{"compound": "amorphous form of InGaZnO4", "system": "In atom (bonded to 5 O; 2.94 Å from the defect) at an O vacancy (charge 0; the missing O was bonded to 2 Ga and 1 Zn; nearest metals Ga at 1.4 Å, Ga at 1.5 Å, Zn at 2.8 Å, In at 2.9 Å and In at 3.4 Å)", "method": "HSE06 on r²SCAN geometries", "remark": "such values missed their lab check, which had only other elements; a learned potential made the glass; includes a lasting rearrangement of the glass", "¹¹⁵In nuclear quadrupole coupling constant (C_Q) [MHz]": -236}